According to r2SCAN, BaSrAg4As4 (I41/amd) (remark: doubtful: it includes the strain energy of another functional's geometry) has a mixing enthalpy with respect to I4/mmm BaAg$_2$As$_2$ and I4/mmm SrAg$_2$As$_2$ of 6.263 meV per atom.